DFT results

[r²SCAN] tetragonal N4SiZr2 (I41/amd): atomic volume = 12 Å³ per atom
[r2SCAN+rVV10] KTeCl6 (C2/c): atomic volume = 29 Å³ per atom